With DFT-r2SCAN, we obtain for Er2NiSn6 (Cmmm) a B0 of 71 GPa.
Calculations on GaCo2Ge (Fm-3m, cubic) with DFT-r2SCAN yield a B0 of 183 GPa.
With r²SCAN+rVV10, we obtain for Mg2Al2S5 (P-3m1) a B0 of 47 GPa.
Calculations on Pd2LiSb (Fm-3m, cubic) with r²SCAN+rVV10 yield a B0 of 123 GPa.
Calculations on CdHg4Cs6 (P63mc, hexagonal) with r²SCAN+rVV10 yield a B0 of 8 GPa.
Calculations on Ba5Ta4O15 (P-3m1) with r²SCAN+rVV10 yield a B0 of 133 GPa.
With DFT-r2SCAN, we obtain for Al3MgLa (I4mm, tetragonal) a B0 of 61 GPa.
With r²SCAN+rVV10, we obtain for InLi5S4 (Pmmn, orthorhombic) a B0 of 37 GPa.
Calculations on ZnIn2GeN4 (Pmn21) with DFT-r2SCAN yield a B0 of 157 GPa.
Calculations on Th2BI2 (R-3m, rhombohedral) with r²SCAN+rVV10 yield a B0 of 36 GPa.
Calculations on Nb2AgTe4 (C2/m, monoclinic) with r²SCAN+rVV10 yield a B0 of 62 GPa.
Calculations on VCuO4 (Imma, orthorhombic) with r²SCAN+U+rVV10 yield a B0 of 106 GPa.
With DFT-r2SCAN, we obtain for NiCa3Li (Pnma, orthorhombic) a B0 of 21 GPa.
With DFT-r2SCAN, we obtain for D03 AlCu3 a B0 of 152 GPa.
Calculations on AlSiCN (P3m1) with DFT-r2SCAN yield a B0 of 217 GPa.
With DFT-PBEsol, we obtain for Ru3Cr (P63/mmc, hexagonal) a B0 of 327 GPa.
With DFT-r2SCAN, we obtain for PbPrNa (P63/mmc, hexagonal) a B0 of 42 GPa.
With DFT-r2SCAN, we obtain for CaPb2RuO6 (P21/c) a B0 of 119 GPa.
Calculations on Heusler InCu2Gd with DFT-r2SCAN yield a B0 of 92 GPa.
Calculations on WTiC2 (R-3m, rhombohedral) with DFT-r2SCAN yield a B0 of 324 GPa.
With r²SCAN+rVV10, we obtain for Ba3P4 (Fdd2, orthorhombic) a B0 of 40 GPa.
With DFT-r2SCAN, we obtain for ScIr2Si2 (I4/mmm) a B0 of 201 GPa.
Calculations on Cd3SrO4 (Imm2, orthorhombic) with DFT-r2SCAN yield a B0 of 103 GPa.
Calculations on Ga2Mn2MgO8 (Imm2, orthorhombic) with r²SCAN+U yield a B0 of 146 GPa.